First-principles data

When (Mg, Hf)-codoped w-AlN with Mg on 8.33% and Hf on 8.33% of cation sites (film orientation (0001), biaxial strain +3%, one Al$_{40}$Mg$_4$Hf$_4$N$_{48}$ SQS, switching path: uniform, via layered hexagonal) is calculated with HSE06 on r2SCAN+rVV10 geometries (remark: not checked against measurements), the transition-state energy for polarization switching, relative to the initial polar state is 135.3 meV per formula unit.